Simulation summary

formula & space group & system & functional & remark & result \\
\hline
SrHSBr & P6_3mc & - & DFT-r2SCAN & - & unit-cell parameter a 4.675 Å; unit-cell parameter c 11.96 Å; density 2.944 g/cm3; mean nearest-neighbour distance 2.199 Å; shortest nearest-neighbor distance 1.339 Å \\
Mg2AuGaSe4 (magnesium gold gallium selenide) & I-42m & - & DFT-PBEsol & doubtful & average electronic part of the relative permittivity 7.961; zero-frequency electronic refractive index (directional average) 2.821 \\
Y-Pd-Cu-Ga compound Y2Pd4CuGa3 & C222 & - & DFT-r2SCAN & - & unit-cell parameter a 5.685 Å; b-axis lattice constant 5.687 Å; unit-cell parameter c 11.09 Å \\
Cs3ReO5 (cesium rhenium oxide) & Cmcm & neutral V_O (site 2 of 3), relative to the pure elements, supercell of 36 atoms & DFT-PBEsol & - & formation enthalpy 3.4 eV \\
La2Pd3AuSb4 (lanthanum palladium gold antimonide) & P-4m2 & - & DFT-r2SCAN & - & average DOS within approximately ±0.4 eV of the Fermi level 0.363 states/eV per atom \\
ScCo4Sb2 (scandium cobalt antimonide) & P4_2/mnm & (100)-oriented surface, film thickness 3.6 Å & BEEF-vdW & - & calculated bandgap energy 0.0 eV \\
Mn & I-43m & Cu substituting for Mn (site 1 of 4), 1 in 29 & DFT-PBEsol & - & spin polarisation near the Fermi level 5.29 % \\
RbIn4I5 (rubidium indium iodide) & I4/m & (100)-oriented surface, film thickness 10.9 Å & DFT-HSE06 & - & electron affinity (EA) 2.4 eV \\
Sc3As2Te & P6_3/mmc & - & DFT (LDA) & - & average DOS within approximately ±0.4 eV of the Fermi level 0.313 states/eV per atom \\
Ni5GeSi & P4/mmm & Zn substituting for Ge, 1 in 4 & DFT-HSE06 & - & substitution energy 1.1 eV \\
Ni2Se3S & - & neutral V_S in a sheet, relative to the pure elements, supercell of 36 atoms & WC & doubtful: it includes the strain energy of another functional's geometry & formation enthalpy 1.2 eV \\
Ca-Pt-Cu-Ga compound CaPtCuGa2 & I-4m2 & - & DFT-r2SCAN & - & unit-cell parameter a 4.179 Å; unit-cell parameter c 10.41 Å; density 8.001 g/cm3; mean nearest-neighbour distance 2.624 Å; shortest nearest-neighbor distance 2.475 Å \\
Ga2Al3PAs4 & Imm2 & neutral V_Ga (next to 4 As), supercell of 30 atoms & OFR2 & - & calculated width of the largest electronic gap close to EF 1.310 eV; calculated gap between the highest occupied and lowest unoccupied levels 0.000 eV \\
Ba2IrPt3Ge4 (barium iridium platinum germanide) & P-4m2 & neutral V_Pt (4-fold site), supercell of 30 atoms & DFT-r2SCAN & - & mean radial shift ⟨Δr⟩ of the defect's first neighbours (negative if inward) -0.186 Å; maximum displacement of a host atom from its unrelaxed position 0.240 Å \\
PZT 50/50 & Pmm2 & F_O (next to 2 Ti), with 16.7% fluorine & SCAN & - & cell spin magnetic moment 0.968 Bohr magnetons; largest on-site spin moment 0.750 Bohr magnetons \\
La2ScPd4Sb3 & P-4m2 & - & SCAN & - & enthalpy of formation -1.1 eV atom⁻¹ \\
Mg2Fe3P (magnesium iron phosphide) & R-3m & Ru_Fe, site fraction 1/12 & PET-OMat-S (machine-learned potential) & not the ground state & substitution energy -0.1 eV \\
TiAl2 & Cmmm & Pt substituting for Al (site 1 of 3), 1 in 24 & DFT-r2SCAN & - & average DOS within approximately ±0.4 eV of the Fermi level 0.460 states/eV per atom \\
Mg-Ir compound MgIr4 & I4/m & - & DFT-HSE06 & - & average DOS within approximately ±0.2 eV of the Fermi level 0.372 states/eV per atom \\
MgPb2S3 (magnesium lead sulfide) & P-3m1 & - & DFT-PBEsol & - & electron effective mass m* 0.27 mₑ \\
MgCdTe2 (magnesium cadmium telluride) & I-42d & - & DFT-HSE06 & - & enthalpy of formation -0.8 eV atom⁻¹ \\
NiAgF2 (nickel silver fluoride) & R-3m & - & AM05 & - & mean magnitude of the group velocity on the Fermi surface 2.213 10⁵ m/s; largest on-site spin moment 1.579 Bohr magnetons \\
Ir-Pt-Cu-Ni compound Ir4Pt4CuNi5 & P-1 & - & HISS & - & magnetic moment 0.7 μB per atom \\
SrBi2O4 (strontium bismuth oxide) & C2/m & P_O (site 2 of 4), site fraction 1/16 & DD-r²SCANH & doubtful & calculated width of the largest electronic gap close to EF 2.224 eV \\
RuNiCu9Al & P3m1 & neutral Cu vacancy (next to 8 Cu), 36-atom cell & r²SCAN+rVV10 & - & average DOS within approximately ±0.4 eV of the Fermi level 0.628 states/eV per atom \\
strontium scandate & Cmcm & K_Sr, site fraction 1/6 & DSH & - & calculated width of the largest electronic gap close to EF 3.071 eV; calculated gap between the highest occupied and lowest unoccupied levels 1.619 eV; cell spin magnetic moment 1 Bohr magnetons; largest on-site spin moment 0.518 Bohr magnetons \\
Ti2WAl & Fm-3m & neutral W vacancy, 32-atom cell & r²SCAN+SOC & doubtful: the average over energy may be far from the value at the Fermi level itself, and can even change the other way & average DOS within approximately ±0.4 eV of the Fermi level 0.647 states/eV per atom \\
Nb2Co5Ir & I4/mmm & - & DFT (LDA) & doubtful: it includes the strain energy of another functional's geometry & mixing energy relative to NbIr3 and NbCo3 in the Pm-3m structure 22.05 meV per atom \\
Pt5SnP & P4/mmm & - & DFT-PBEsol & - & average DOS within approximately ±0.4 eV of the Fermi level 0.368 states/eV per atom \\
Hf3Si2 & P4/mbm & Fe substituting for Hf (6-fold site), 1 in 18 & DFT (LDA) & - & average DOS within approximately ±0.4 eV of the Fermi level 0.648 states/eV per atom; spin polarisation near the Fermi level -0.73 %; cell spin magnetic moment 1.355 Bohr magnetons; largest on-site spin moment 1.774 Bohr magnetons \\
Hf2GaN (hafnium gallium nitride) & R-3m & Zr_Hf, site fraction 1/14 & HISS & - & average DOS within approximately ±0.4 eV of the Fermi level 0.282 states/eV per atom \\
Sr-Cu-Zn compound SrCuZn3 & Cmcm & - & PET-OMat-S (machine-learned potential) & - & cell volume per atom 20 A^3/atom \\